First-principles data

Compound, Space group, Case, Functional, Remark, Result
MoHfCSi, No. 160, -, DFT (PBEsol), -, density of states within about 0.2 eV of the Fermi level 0.442 states/eV per atom; mean Fermi velocity 3.596 10⁵ m/s
SnSeTe, No. 160, -, r²SCAN+rVV10, -, density of states within about 0.2 eV of the Fermi level 0.501 states/eV per atom; mean Fermi velocity 6.826 10⁵ m/s
SnTa2, No. 194, constrained to the Ta2Ga lattice, SCAN, -, density of states within about 0.2 eV of the Fermi level 0.655 states/eV per atom
NiPtCoFe3, No. 156, -, DFT-LDA, doubtful, density of states within about 0.2 eV of the Fermi level 1.165 states/eV per atom; spin polarisation near the Fermi level 10.89 %
SnCa4As, No. 107, -, PBE+D3, -, density of states within about 0.2 eV of the Fermi level 0.923 states/eV per atom
ZrTa2HfSi4, No. 25, (001) in-plane biaxial strain of +2%, DFT-LDA, -, "density of states within about 0.2 eV of the Fermi level 0.431 states/eV per atom; energy relative to the unstrained cell 9.121 meV/atom; mean in-plane stress, positive in tension 4.657 GPa"
SnAlAg2, No. 187, -, DFT (PBEsol), doubtful, density of states within about 0.2 eV of the Fermi level 0.301 states/eV per atom
Ni2PtIrSi4, No. 6, -, DFT-LDA, -, density of states within about 0.2 eV of the Fermi level 0.276 states/eV per atom
BiSnSbS4, No. 160, constrained to the SnBiSbSe4 lattice, DFT-LDA, -, density of states within about 0.2 eV of the Fermi level 0.611 states/eV per atom
TaTiGe2Si2, No. 22, applied [010]–[001] shear of +1.5%, r2SCAN meta-GGA, -, density of states within about 0.2 eV of the Fermi level 0.270 states/eV per atom; energy relative to the unstrained cell 0.992 meV/atom; shear stress 1.399 GPa
ZrSnSe4, P2/m, on the lattice of TiSnSe4, r²SCAN+rVV10, -, density of states within about 0.2 eV of the Fermi level 0.189 states/eV per atom
PtVTe4, No. 12, -, DFT-LDA, -, density of states within about 0.2 eV of the Fermi level 0.616 states/eV per atom; spin polarisation near the Fermi level 26.52 %; largest spin moment on one atom 1.265 μB